Calculated properties

La4SnSbS2 (P2/m, monoclinic) was studied in r2SCAN+rVV10, where its electric field gradient (EFG) Vzz at antimony nuclei equals 2.65 ×10²¹ V/m², its quadrupole asymmetry parameter for antimony equals 0.43, its absolute value of eQV_zz/h at the antimony nucleus equals 34.8 MHz and its highest Sb NQR frequency equals 10.1 MHz.